Compound; Case; Method; Remark; Binding energy to a neighbouring Pd vacancy (positive if they attract) [eV]
Y_Pd in a-Pd80Si20; unweighted average over sites; DFT (r2SCAN); "not checked against measurements; a learned potential made the glass; only 1 site gave a value; sites were chosen for an easy hop of the host's atom"; 0.65